Calculated properties

## intermetallic LiSr4Mg in I422, No. 97
MACE-MPA-0 (machine-learned potential) results
lowest optical phonon frequency at Γ (imaginary shown as negative): 26.68 cm⁻¹

## ordered Ta0.5Nb0.5N in C2, No. 5
PET-OMat-S+D3(BJ) (machine-learned potential) results
lowest optical phonon frequency at Γ (imaginary shown as negative): 165.4 cm⁻¹

## NiCl2 in P-3m1
LDA results
lowest optical phonon frequency at Γ (imaginary shown as negative): 184.6 cm⁻¹

## ZrFeP in P-62m
SevenNet-l3i5 (machine-learned potential) results
lowest optical phonon frequency at Γ (imaginary shown as negative): 126.1 cm⁻¹

## ordered GeS0.5Se0.5, freestanding sheet, +1% in-plane biaxial strain
LDA results
lowest optical phonon frequency at Γ (imaginary shown as negative): 74.44 cm⁻¹

## CuPt-ordered GaP0.5As0.5 in R3m, No. 160, fixed Al2PAs cell
PBEsol results
lowest optical phonon frequency at Γ (imaginary shown as negative): 69.20 cm⁻¹

## ordered AlP0.25Sb0.75 in Pmm2, No. 25, under biaxial strain of +2% in the (001) plane
PET-OMat-S (machine-learned potential) results
lowest optical phonon frequency at Γ (imaginary shown as negative): 61.92 cm⁻¹

## PtAg3 in Pm-3m
CHGNet 0.3.0 (machine-learned potential) results
lowest optical phonon frequency at Γ (imaginary shown as negative): 86.36 cm⁻¹

## ordered Cd0.5Hg0.5S in P3m1, No. 156
PBE results
lowest optical phonon frequency at Γ (imaginary shown as negative): 31.99 cm⁻¹

## bismuth telluride Bi2Te3, freestanding sheet
PET-OMAD-S+D3(BJ) (machine-learned potential) results
lowest optical phonon frequency at Γ (imaginary shown as negative): 38.96 cm⁻¹

## zirconium selenide ZrSe2, freestanding sheet, -1.2% uniaxial strain along the shortest lattice vector
PBEsol results
lowest optical phonon frequency at Γ (imaginary shown as negative): 99.30 cm⁻¹

## ordered Hf0.25Zr0.5Ti0.25O2 in C222, No. 21, +0.8% [001] uniaxial strain
r2SCAN results
lowest optical phonon frequency at Γ (imaginary shown as negative): 98.28 cm⁻¹